Calculated properties

When the nearest metal to an H on metal at an O vacancy holding two H (charge 0) in underdense amorphous InGaZnO₄ of density 5.24 g/cm³ is calculated with DFT (r2SCAN) (remark: such values missed their lab check; a learned potential made the glass; most sites include a lasting rearrangement of the glass), the size of the quadrupole coupling C_Q of ⁶⁷Zn (mean over 5 sites where that is Zn) is 26.4 MHz, the size of the quadrupole coupling C_Q of ⁶⁷Zn (lowest of 5 sites where that is Zn) is 16.1 MHz, the size of the quadrupole coupling C_Q of ⁶⁷Zn (highest of 5 sites where that is Zn) is 34.1 MHz and the scatter (1σ) of the size of the quadrupole coupling C_Q of ⁶⁷Zn (over 5 sites where that is Zn) is 7.2 MHz.